DFT results

| Formula | Space group | Case | Theory | Remark | Result |
|---|---|---|---|---|---|
| gallium aluminum nitride Ga3AlN4 | Pmn21, orthorhombic | (010) face | r2SCAN meta-GGA | - | γ_surf 1.89 J m⁻² |
| Cu2FeI4 | I-42m | - | HSE06 hybrid DFT | - | volume per atom 33.0 Å^3/atom |
| intermetallic Fe4Ni | I4/m, tetragonal | (310) face | r2SCAN meta-GGA | - | γ_surf 2.41 J m⁻² |
| zirconium tin oxide ZrSnO4 | P2/c, monoclinic | - | G0W0 with the Bethe-Salpeter equation (from r²SCAN) | estimated for the indirect exciton, with the direct one at 5.25 eV | theoretical Eg^opt (G0W0+BSE) 5.16 eV |
| copper manganese titanium sulfide Cu2Mn3TiS8 | R-3m, rhombohedral | - | PBEsol+DMFT at 600 K with a fixed double counting, paramagnetic | - | Eg (DMFT, paramagnetic) 0.0 eV; largest DMFT instantaneous on-site magnetic moment (z component) 3.68 μ_B; local magnetic moment at long times in dynamical mean-field theory 3.49 μ_B |
| LiMn2P5O16 | Pc, monoclinic | - | r²SCAN+U | the magnetic order is undecided | max. atomic moment 3.35 μ_B; saturation magnetisation μ_0M_s 0.31 T; ferromagnetic stabilization energy relative to the lowest competing magnetic order 0.0 meV per magnetic atom |
| Fe2O(PO4) | C2/c | - | r²SCAN+U | - | shear modulus of elasticity 69 GPa; elastic modulus (E) 183 GPa |
| V4AlC3 MAX phase | - | - | r2SCAN meta-GGA | - | compression modulus 232 GPa |